crystal & space group & case & functional & result \\
\hline
Ni3Si4 & C2/m & (001) surface, 17.9 Å film & r²SCAN & density of states within about 0.2 eV of the Fermi level 0.288 states/eV per atom \\
ScInGaN3 & Cm & neutral Ga interstitial, 36-atom cell, from the pure elements & r²SCAN & defect formation energy 4.65 eV \\